{"compound": "amorphous InGaZnO4 quenched at 270 K/ps", "system": "Ga atom (bonded to 4 O; 2.62 Å from the defect) at interstitial H (charge -1; as H on metal; nearest metals Ga at 1.7 Å, In at 2.3 Å, Ga at 2.5 Å, Ga at 2.6 Å and Zn at 3.1 Å)", "method": "LAK on r²SCAN geometries", "remark": "such values missed their lab check; a learned potential made the glass; usually not the lowest form at this charge; the sign means little, as η is near 1", "C_Q (e²qQ/h) of ⁷¹Ga [MHz]": -15.0}